bare tungsten(110) versus amorphous SiO2, OH coverage 4.1 nm⁻², initial uptake of tricarbonyl(trimethylenemethane)ruthenium after the inhibitor (dimethylamino)trimethylsilane (100 Pa; a full layer wherever it stays), precursor at 10 Pa by transition-state theory on optB88-vdW//r2SCAN+rVV10 (no better than guessing on published processes) (remark: r2SCAN+rVV10 missed its lab check on sticking probabilities; first steps on ideal surfaces, not a film's selectivity; one patch of a glass that a learned potential made; the limits are for a further step that takes 1 s or no time; the reference surface relaxed to a lower form; the slab has a lower form; this approach missed its lab check on selectivity; uptake on SiO2 is rough; uptake on W(110) is rough) => lower limit of log10 of the uptake rate on W(110) over that on SiO2 (150 °C) 18.7, lower limit of log10 of the uptake rate on W(110) over that on SiO2 (250 °C) 14.8, upper limit of log10 of the uptake rate on W(110) over that on SiO2 (150 °C) 23.2, upper limit of log10 of the uptake rate on W(110) over that on SiO2 (250 °C) 19.5